r2SCAN ΔSCF predicts that the Ag$_\text{Zn}$-V$_\text{Zn}$ complex in wurtzite zinc monoxide (charge -1, atom: O with 3 Zn at 1.88 to 1.89 Å, 2.2 Å from the defect) (remark: such values missed their lab check) has an O 1s core-electron binding energy shift (ΔCEBE) relative to the pristine lattice of -1.49 eV, an initial-state component of the oxygen 1s XPS chemical shift, referenced to the defect-free host of -1.51 eV and a core-hole screening component of the oxygen 1s XPS chemical shift vs. the defect-free crystal of 0.02 eV.
r2SCAN ΔSCF on r2SCAN+rVV10 geometries gives an O atom (in C2H5Cl2HfO2; bonded to C and Hf; accepting an H bond from O) of the adsorbed product of the step O-HfCl3* + glycol → O-HfCl2(OCH2CH2OH)* + HCl (earlier: HfCl4 binds at O-H and loses Cl as HCl) on α-cristobalite SiO$_2$ (101) with silanol number α$_{OH}$ = 4.9 nm⁻² (single silanols) (coverage 0.61 per nm²) (remark: not checked against measurements; the product may have lower forms) a core-level O 1s binding-energy shift (relative to O bonded to H and C in gaseous glycol, a mean over 2 such atoms) of -1.43 eV, an initial-state part of the O 1s shift (relative to O bonded to H and C in gaseous glycol, a mean over 2 such atoms) of 0.66 eV and a final-state (screening) part of the O 1s shift (relative to O bonded to H and C in gaseous glycol, a mean over 2 such atoms) of -2.09 eV.
HSE06 ΔSCF on r2SCAN geometries gives an O atom (of a hydroxyl; neighbours Zn at 1.94 Å (which has 4 O), Zn at 2.08 Å (4 O); H at 0.971 Å; 0.97 Å from the defect) at an O vacancy holding two H (charge +2; as one H on metal and a hydroxyl; the missing O was bonded to 4 In; nearest metals In at 2.2 Å, In at 2.2 Å, In at 2.5 Å, Zn at 3.0 Å and In at 3.1 Å) in amorphous InGaZnO_x (In/Ga/Zn molar ratio 2/1/3) (remark: a learned potential made the glass; includes a lasting rearrangement of the glass; without the cell's charged background, about 0.2 eV higher per unit of positive charge) an O 1s XPS binding energy shift vs. the mean over O atoms in the defect-free film of 1.16 eV.
PBEsol ΔSCF on r2SCAN+rVV10 geometries gives an O atom (in OH; bonded to H, and to Si of the surface) of reacted H2O2 (split into 2 × OH (on Si)) on Si$_{0.5}$Ge$_{0.5}$(100)-(2×1) with the dangling bond of every dimer atom saturated by one Cl (coverage 0.82 per nm²) (remark: not checked against measurements; one random arrangement of the alloy; other products may be lower) an O 1s BE shift (ref. O bound to H and O in H$_2$O$_2$ gas) of -3.14 eV.